Computed values

formula & system & functional & remark & result \\
\hline
Ag_3 on hydroxylated monoclinic HfO2(-111) (2.3 terminal, 2.3 bridging OH per nm²) & lowest-energy 2D structure, lying flat & r2SCAN+rVV10 & - & minimum Ag–Ag distance within the cluster 2.58 Å; minimum distance to surface O atoms 2.23 Å; net atomic charge summed over the cluster, Bader method 0.13 e; net spin magnetisation of the cluster by Hirshfeld partitioning 0.6 μB; adhesion energy relative to the free cluster frozen in its supported geometry (positive = bound) 2.39 eV \\
α-cristobalite SiO2(101) with 4.9 single silanols per nm² & band of the umbrella of SiH3 bonded to O (mixed with the Si-O stretch of O bonded to Hf and Si; one mode per cell) at the reacting site after the step Hf-O-H* + SiH3(NiPr2) → Hf-O-SiH3* + HNiPr2 (earlier: HfCl4 binds at O-H and loses Cl as HCl, then H2O replaces the grafted group's Cl with OH, releasing HCl (three times)), 1.6 nm² cell & rev-vdW-DF2 & not checked against measurements; the product may have lower forms & IR intensity per cell with the field normal to the surface 550 km/mol \\